HSE run on Bi2IrSe4Cl (C2/m) finished: theoretical min. direct gap = 1.22 eV, theoretical band gap in the presence of spin-orbit coupling = 1.07 eV, theoretical smallest direct gap including spin–orbit coupling (SOC) = 1.17 eV
HSE run on monoclinic GeTa2Te4 (P21/c, monoclinic) finished: theoretical min. direct gap = 0.44 eV, theoretical band gap in the presence of spin-orbit coupling = 0.06 eV, theoretical smallest direct gap including spin–orbit coupling (SOC) = 0.39 eV